Computed values

r²SCAN run on Al1 Ir1 (Pm-3m, No. 221), O at a vacancy of Ir near Ir on Al's site finished: off-site displacement of O relative to the nearest Ir site of the defect-free lattice = 1.19 Å